Calculated properties

We ran PBEsol ΔSCF on r2SCAN+rVV10 geometries on a surface Hf atom (bonded to 6 O, and to I of the adsorbate; 1.8 Å below the adsorbate-free surface's top heavy atom) beside the adsorbed product of the step O-H* + O-HfI3* → (O)2HfI2* + HI (earlier: HfI4 binds at O-H and loses I as HI) on hydroxylated (-111) face of monoclinic-phase HfO₂ bearing 2.3 terminal and 2.3 bridging OH groups per square nanometer (adsorption density 0.76 nm⁻²) (remark: its lab check passed, but had no case like this; its calibration, in a metal, may not carry over; the product may have lower forms; less sure for a transition metal in a compound) and found that its Hf 4f7/2 BE (vs. E_vac of the adsorbate-free surface, one-point calibration to experiment) is 21.00 eV.

We ran r2SCAN ΔSCF on r2SCAN+rVV10 geometries on a Hf atom (in C8H20HfO4; bonded to 4 O, and to O of the surface) of reacted Hf(OEt)4 (split into C6H15HfO3 (on O) and C2H5O (on Si)) on OH-terminated amorphous SiO₂ (4.1 OH nm⁻²) (adsorption density 0.34 nm⁻²) (remark: its lab check passed, but had no case like this; one small patch, and a learned potential made the glass; the surface is metastable, as it has a lower form; its calibration, in a metal, may not carry over; other products may be lower; less sure for a transition metal in a compound) and found that its Hf 4f7/2 BE (vs. E_vac of the adsorbate-free surface, one-point calibration to experiment) is 21.25 eV.